DFT results

W as a dilute alloying solute in SrCuBi (P6_3/mmc) was studied in r2SCAN+rVV10 (remark: it replaces Cu; with a chemical potential of 0.0 eV for the replaced atom), where its E_sol relative to the pure solute element equals 4.21 eV.

Within r2SCAN+rVV10 with HSE06 band edges, hydrogen at an interstitial site in CsLiHgS2 (Cmme) (under the most favorable growth conditions for the defect) (remark: further charges may be stable) is found to have a charge-state +1 formation energy (E_F at the VB maximum) of -0.23 eV, a charge-state 0 formation energy (E_F at the VB maximum) of 2.12 eV and a charge-state -1 formation energy (E_F at the VB maximum) of 4.36 eV.